Relaxed structures from a DFT study of vanadium (V, which isn't a vacancy) on Si's site next to interstitial H in SiC (P63mc)

They can include metastable forms and reference structures, such as a clean host or a free molecule. Learned potentials proposed many of the starting structures, and made any amorphous part.

A periodic cell (C80HSi79V, charge -1, net moment 3 μB), relaxed in HSE06:
161
Lattice="-6.1558 10.6622 0 7.6948 -2.6655 -10.0772 -12.3116 -5.3311 0" pbc="T T T"
Si -7.695 -2.653 -10.076
H 2.108 -2.36 -9.013
C -6.156 -5.332 -8.19
C -3.078 -5.33 -8.197
C -7.695 -2.659 -8.185
C -4.619 -2.663 -8.187
C -1.539 -2.661 -8.205
C 4.621 -2.667 -8.184
C -9.233 -0.002 -8.186
C -6.156 0.002 -8.186
C -3.079 -0.001 -8.189
C 0.002 0.002 -8.187
C 3.078 0.003 -8.185
C -10.768 2.666 -8.19
C -7.693 2.663 -8.186
C -4.617 2.666 -8.188
C -1.537 2.667 -8.189
C 1.537 2.665 -8.194
C -6.152 5.329 -8.205
C -3.074 5.333 -8.187
C -0.001 5.332 -8.192
C 1.584 -2.64 -8.076
Si -4.616 -6.219 -7.561
Si -6.157 -3.555 -7.56
Si -3.075 -3.553 -7.568
Si -0.001 -3.555 -7.606
Si -7.691 -0.884 -7.551
Si -4.62 -0.886 -7.553
Si -1.537 -0.887 -7.564
Si 4.619 -0.888 -7.554
Si -9.233 1.777 -7.559
Si -6.154 1.775 -7.552
Si -3.076 1.778 -7.562
Si -0.003 1.78 -7.558
Si 3.078 1.782 -7.561
Si -7.693 4.445 -7.568
Si -4.614 4.444 -7.563
Si -1.537 4.44 -7.558
Si 1.536 4.441 -7.563
Si 0.008 7.109 -7.557
Si 1.539 -0.844 -7.507
Si -3.038 7.086 -7.503
C -7.694 -6.219 -5.658
C -9.238 -3.553 -5.67
C -6.155 -3.555 -5.669
C -3.07 -3.554 -5.678
C -10.779 -0.891 -5.673
C -1.534 -0.888 -5.672
C -12.307 1.778 -5.662
C -9.234 1.779 -5.668
C -3.077 1.779 -5.669
C -0.003 1.778 -5.663
C -10.771 4.444 -5.666
C -4.614 4.448 -5.671
C -1.54 4.442 -5.663
C -7.691 4.451 -5.678
C -6.143 7.116 -5.695
C -7.692 -0.884 -5.65
C -4.622 -0.884 -5.65
C 1.54 -0.873 -5.634
C -6.155 1.773 -5.65
C -3.062 7.103 -5.631
Si -7.7 -2.671 -5.051
Si -4.609 -2.672 -5.054
Si -1.53 -2.665 -5.053
Si -9.245 -0.001 -5.052
Si -7.697 2.677 -5.054
Si -6.152 5.339 -5.053
Si -9.229 -5.325 -5.029
Si -6.153 -5.329 -5.038
Si -6.159 0.001 -4.997
Si -3.07 0 -5.049
Si -0.005 0.006 -5.028
Si -13.84 2.668 -5.025
Si -10.769 2.668 -5.038
Si -4.614 2.674 -5.048
Si -1.541 2.665 -5.038
Si 1.535 2.666 -5.042
Si -9.231 5.334 -5.046
Si -3.076 5.326 -5.027
Si -0.002 5.331 -5.04
Si -4.612 7.999 -5.037
C -10.777 -2.668 -3.153
C -7.713 -2.684 -3.176
C -4.598 -2.681 -3.179
C -12.321 -0.002 -3.153
C -9.261 -0.008 -3.178
C -3.06 -0.006 -3.171
C -7.7 2.689 -3.179
C -4.613 2.683 -3.17
C -9.231 5.333 -3.158
C -6.155 5.335 -3.161
C -7.689 7.996 -3.161
C -4.618 7.994 -3.15
C -9.234 -5.336 -3.147
C 0.002 0 -3.145
C -13.847 2.668 -3.142
C -10.773 2.667 -3.149
C -1.541 2.664 -3.148
C -12.309 5.331 -3.149
C -3.079 5.332 -3.145
C -6.162 -0.003 -3.05
Si -7.7 -4.454 -2.518
Si -10.771 -4.444 -2.518
Si -6.156 -1.863 -2.544
Si -12.315 -1.777 -2.52
Si -9.237 -1.779 -2.529
Si -3.076 -1.779 -2.529
Si -13.854 0.89 -2.516
Si -10.789 0.887 -2.521
Si -7.773 0.931 -2.546
Si -4.557 0.922 -2.53
Si -1.532 0.887 -2.515
Si -15.391 3.551 -2.517
Si -12.31 3.555 -2.514
Si -9.235 3.563 -2.52
Si -6.157 3.556 -2.529
Si -3.076 3.561 -2.514
Si -10.765 6.214 -2.52
Si -7.694 6.22 -2.526
Si -4.619 6.218 -2.521
Si -6.155 8.884 -2.52
C -6.159 -1.987 -0.706
C -7.884 0.99 -0.708
C -4.47 0.97 -0.684
C -10.765 -4.446 -0.625
C -12.313 -1.777 -0.626
C -9.235 -1.779 -0.635
C -13.86 0.895 -0.623
C -10.815 0.886 -0.629
C -1.51 0.886 -0.622
C -15.397 3.542 -0.624
C -12.314 3.554 -0.622
C -9.244 3.575 -0.624
C -6.157 3.552 -0.633
C -3.066 3.579 -0.62
C -13.868 6.184 -0.626
C -10.759 6.201 -0.624
C -7.694 6.22 -0.63
C -4.623 6.217 -0.626
C -9.233 8.884 -0.632
C -6.154 8.883 -0.625
V -6.203 -0.023 -0.528
Si -10.773 -2.667 -0.009
Si -7.703 -2.701 -0.015
Si -12.331 0 -0.001
Si -9.27 0.009 -0.016
Si -3.054 0.004 -0.004
Si -13.852 2.667 0
Si -10.776 2.665 -0.004
Si -7.714 2.679 -0.005
Si -4.601 2.682 -0.004
Si -1.537 2.665 -0.002
Si -18.454 5.329 -0.002
Si -15.394 5.314 0
Si -12.31 5.328 -0.003
Si -9.232 5.332 -0.002
Si -6.159 5.328 -0.007
Si -10.769 7.975 -0.005
Si -7.695 7.996 -0.006
Si -4.62 7.99 0

A periodic cell (C80HSi79V, net moment 2 μB), relaxed in HSE06:
161
Lattice="-6.1558 10.6622 0 7.6948 -2.6655 -10.0772 -12.3116 -5.3311 0" pbc="T T T"
H -0.813 3.447 -8.392
C -1.473 2.542 -8.291
C -6.161 -5.322 -8.193
C -3.09 -5.319 -8.196
C -7.694 -2.658 -8.193
C -4.618 -2.652 -8.194
C -1.549 -2.658 -8.198
C 4.611 -2.661 -8.191
C 1.518 -2.645 -8.2
C -9.219 0.005 -8.193
C -6.149 0.011 -8.196
C -3.066 0.028 -8.199
C 0.011 -0.035 -8.204
C 3.076 0.003 -8.194
C -10.763 2.688 -8.194
C -7.694 2.674 -8.197
C -4.612 2.686 -8.199
C 1.538 2.661 -8.192
C -6.196 5.342 -8.199
C -3.221 5.415 -8.241
C 0.075 5.378 -8.228
Si -4.621 -6.206 -7.565
Si -6.157 -3.545 -7.564
Si -3.084 -3.546 -7.566
Si -0.013 -3.545 -7.566
Si -7.687 -0.88 -7.564
Si -4.611 -0.873 -7.567
Si -1.54 -0.887 -7.565
Si 1.542 -0.894 -7.564
Si 4.615 -0.883 -7.564
Si 0.048 1.699 -7.557
Si -9.233 1.784 -7.566
Si -6.154 1.787 -7.568
Si -3.079 1.808 -7.559
Si 3.083 1.781 -7.564
Si -7.715 4.452 -7.566
Si -4.657 4.469 -7.57
Si 1.548 4.454 -7.564
Si -3.111 7.139 -7.57
Si 0.014 7.121 -7.571
V -1.62 4.6 -7.459
C -7.699 -6.214 -5.669
C -9.237 -3.549 -5.671
C -6.159 -3.547 -5.671
C -3.082 -3.547 -5.671
C -10.777 -0.881 -5.665
C -7.695 -0.881 -5.67
C -4.615 -0.879 -5.673
C -1.542 -0.882 -5.671
C 1.535 -0.883 -5.668
C -12.316 1.781 -5.671
C -9.236 1.783 -5.672
C -6.154 1.785 -5.676
C -3.073 1.792 -5.672
C -0.005 1.778 -5.67
C -10.778 4.449 -5.671
C -7.703 4.449 -5.672
C -4.626 4.455 -5.667
C -6.162 7.115 -5.67
C -3.086 7.114 -5.667
C -1.552 4.448 -5.496
Si -4.62 -2.658 -5.05
Si -6.156 0.009 -5.051
Si -10.779 2.669 -5.054
Si -7.695 2.67 -5.055
Si -9.24 5.337 -5.05
Si -6.161 -5.325 -5.049
Si -7.699 -2.659 -5.049
Si -1.544 -2.659 -5.047
Si -12.313 0.01 -5.014
Si -9.237 0.006 -5.047
Si -3.078 0.009 -5.048
Si -0.004 0.002 -5.04
Si 3.074 0.005 -5.046
Si -4.619 2.679 -5.048
Si -1.541 2.672 -5.013
Si 1.536 2.673 -5.047
Si -6.165 5.339 -5.046
Si -3.096 5.345 -5.002
Si -4.623 8.001 -5.044
Si -1.543 8.001 -5.048
C -9.239 -5.327 -3.157
C -10.779 -2.661 -3.158
C -7.703 -2.661 -3.163
C -4.623 -2.66 -3.162
C -9.237 0.005 -3.158
C -6.157 0.007 -3.165
C -3.081 0.005 -3.158
C -0.004 0.004 -3.155
C -13.855 2.669 -3.157
C -10.78 2.666 -3.167
C -7.692 2.665 -3.17
C -4.618 2.671 -3.158
C -12.318 5.335 -3.161
C -9.239 5.333 -3.161
C -6.161 5.336 -3.157
C -7.699 8.003 -3.159
C -4.622 8.001 -3.156
C -12.305 0.011 -3.129
C -1.542 2.653 -3.128
C -3.097 5.344 -3.122
Si -9.237 3.542 -2.557
Si -10.777 -4.437 -2.526
Si -7.7 -4.437 -2.529
Si -12.316 -1.773 -2.517
Si -9.24 -1.772 -2.529
Si -6.166 -1.77 -2.538
Si -3.084 -1.772 -2.528
Si -13.855 0.894 -2.516
Si -10.772 0.895 -2.517
Si -7.696 0.89 -2.534
Si -4.619 0.893 -2.528
Si -1.543 0.885 -2.511
Si -15.394 3.558 -2.526
Si -12.316 3.558 -2.531
Si -6.159 3.558 -2.531
Si -3.081 3.557 -2.516
Si -10.781 6.225 -2.537
Si -7.697 6.225 -2.535
Si -4.629 6.229 -2.51
Si -6.156 8.892 -2.529
C -6.172 -1.77 -0.654
C -9.236 3.517 -0.675
C -10.776 -4.436 -0.631
C -12.318 -1.773 -0.624
C -9.244 -1.772 -0.635
C -13.855 0.895 -0.624
C -10.776 0.892 -0.624
C -7.698 0.885 -0.64
C -4.621 0.89 -0.632
C -1.544 0.886 -0.62
C -15.392 3.559 -0.631
C -12.314 3.559 -0.634
C -6.159 3.554 -0.634
C -3.083 3.557 -0.623
C -13.855 6.226 -0.633
C -10.776 6.217 -0.639
C -7.701 6.216 -0.64
C -4.627 6.226 -0.619
C -9.241 8.886 -0.633
C -6.153 8.893 -0.643
Si -9.241 5.278 -0.107
Si -10.78 -2.66 -0.006
Si -7.706 -2.658 -0.012
Si -12.316 0.004 -0.005
Si -9.238 0.003 -0.009
Si -6.161 0.001 -0.013
Si -3.083 -0.001 -0.002
Si -0.001 0.004 -0.005
Si -13.853 2.672 -0.007
Si -10.777 2.666 -0.015
Si -7.692 2.654 -0.02
Si -4.62 2.666 -0.005
Si -1.544 2.667 -0.003
Si -15.393 5.337 -0.009
Si -12.316 5.337 -0.013
Si -6.16 5.329 -0.007
Si -3.083 5.337 -0.004
Si -10.793 8.007 -0.019
Si -7.69 8.006 -0.016
Si -4.62 8.004 -0.004

A periodic cell (C80HSi79V, charge -1, net moment 1 μB), relaxed in HSE06:
161
Lattice="-6.1558 10.6622 0 7.6948 -2.6655 -10.0772 -12.3116 -5.3311 0" pbc="T T T"
Si -1.543 2.708 -10.067
Si -0.018 5.321 -10.069
H -1.634 4.48 -9.495
C -6.157 -5.327 -8.188
C -3.081 -5.33 -8.19
C -7.695 -2.666 -8.188
C -4.617 -2.665 -8.191
C -1.539 -2.664 -8.191
C 1.535 -2.658 -8.19
C 4.616 -2.661 -8.189
C -9.226 -0.001 -8.187
C -6.155 -0.002 -8.188
C -3.08 -0.001 -8.19
C 0.003 0 -8.188
C 3.077 0.002 -8.19
C -1.538 2.64 -8.169
C -10.772 2.669 -8.189
C -7.697 2.665 -8.191
C -4.62 2.667 -8.192
C 1.538 2.667 -8.19
C -6.165 5.332 -8.191
C 0.026 5.343 -8.169
C -3.097 5.355 -8.078
Si -4.618 -6.219 -7.561
Si -6.155 -3.552 -7.558
Si -3.077 -3.552 -7.561
Si 0.002 -3.554 -7.563
Si -7.693 -0.889 -7.557
Si -4.615 -0.889 -7.56
Si -1.538 -0.886 -7.562
Si 1.536 -0.888 -7.561
Si 4.615 -0.888 -7.561
Si -9.235 1.776 -7.559
Si -6.156 1.778 -7.56
Si -3.077 1.777 -7.558
Si -0.002 1.774 -7.554
Si 3.075 1.778 -7.56
Si -7.696 4.443 -7.563
Si -4.625 4.45 -7.552
Si -1.543 4.447 -7.589
Si 1.544 4.446 -7.553
Si 0.002 7.11 -7.555
Si -3.088 7.121 -7.544
C -7.698 -6.218 -5.668
C -9.233 -3.555 -5.665
C -6.154 -3.552 -5.664
C -3.076 -3.553 -5.667
C -10.766 -0.89 -5.657
C -7.693 -0.889 -5.663
C -4.615 -0.888 -5.665
C -1.538 -0.887 -5.667
C 1.537 -0.888 -5.663
C -12.312 1.781 -5.658
C -9.234 1.777 -5.662
C -6.157 1.776 -5.666
C -3.079 1.782 -5.664
C 0.004 1.775 -5.658
C -10.773 4.443 -5.667
C -7.694 4.441 -5.669
C -4.622 4.437 -5.656
C -1.526 4.439 -5.66
C -6.152 7.107 -5.667
C -3.077 7.121 -5.648
Si -3.069 5.329 -5.052
Si -6.161 -5.333 -5.05
Si -10.771 -2.666 -5.037
Si -7.695 -2.667 -5.039
Si -4.614 -2.664 -5.035
Si -1.534 -2.665 -5.044
Si -9.231 -0.001 -5.036
Si -6.154 0.001 -5.04
Si -3.077 0.007 -5.046
Si 0 0 -5.037
Si 3.076 -0.001 -5.041
Si -13.851 2.669 -5.035
Si -10.773 2.667 -5.037
Si -7.695 2.666 -5.039
Si -4.618 2.665 -5.038
Si -1.536 2.673 -5.042
Si -9.23 5.329 -5.047
Si -6.154 5.329 -5.042
Si 0 5.328 -5.04
Si -4.616 7.999 -5.035
C -9.237 -5.333 -3.152
C -7.698 -2.668 -3.156
C -6.153 0.003 -3.157
C -3.077 0.011 -3.165
C -7.693 2.666 -3.152
C -1.538 2.667 -3.15
C -12.324 5.323 -3.171
C -9.227 5.327 -3.167
C -6.152 5.33 -3.158
C -3.076 5.331 -3.154
C -7.689 7.996 -3.161
C -10.773 -2.666 -3.148
C -4.614 -2.666 -3.141
C -12.307 0.003 -3.148
C -9.23 0 -3.147
C -0.002 -0.002 -3.147
C -13.851 2.665 -3.148
C -10.77 2.668 -3.148
C -4.616 2.666 -3.15
C -4.618 7.997 -3.147
Si -10.776 -4.444 -2.518
Si -7.698 -4.444 -2.523
Si -12.312 -1.774 -2.519
Si -9.233 -1.778 -2.515
Si -6.163 -1.772 -2.507
Si -3.062 -1.76 -2.53
Si -13.851 0.886 -2.521
Si -10.769 0.891 -2.517
Si -7.69 0.889 -2.515
Si -4.616 0.889 -2.521
Si -1.539 0.893 -2.518
Si -15.39 3.552 -2.517
Si -12.314 3.551 -2.519
Si -9.229 3.558 -2.509
Si -6.155 3.555 -2.52
Si -3.077 3.555 -2.521
Si -10.78 6.195 -2.547
Si -7.69 6.219 -2.527
Si -4.615 6.218 -2.521
Si -6.155 8.883 -2.507
C -6.223 -1.75 -0.653
C -2.97 -1.686 -0.676
C -10.814 6.083 -0.699
C -10.777 -4.443 -0.624
C -12.313 -1.769 -0.625
C -9.251 -1.779 -0.623
C -13.853 0.881 -0.625
C -10.77 0.893 -0.623
C -7.694 0.898 -0.622
C -4.62 0.893 -0.627
C -1.527 0.913 -0.623
C -12.325 3.53 -0.625
C -15.385 3.551 -0.623
C -9.224 3.559 -0.619
C -6.153 3.554 -0.626
C -3.08 3.554 -0.625
C -13.864 6.216 -0.628
C -7.669 6.208 -0.649
C -4.61 6.218 -0.625
C -6.14 8.879 -0.617
Si -13.847 -2.654 -0.001
Si -10.779 -2.665 -0.003
Si -7.696 -2.658 -0.008
Si -12.308 0.004 -0.003
Si -9.231 0.001 -0.005
Si -6.158 -0.014 -0.007
Si -3.069 0.026 -0.008
Si -16.925 2.665 -0.001
Si -13.855 2.654 -0.001
Si -10.764 2.674 -0.004
Si -7.698 2.67 -0.002
Si -4.621 2.664 -0.004
Si -15.395 5.33 -0.004
Si -12.337 5.306 -0.009
Si -6.153 5.33 -0.007
Si -3.079 5.328 -0.002
V -10.677 7.918 -0.004
Si -6.158 10.655 -0.003
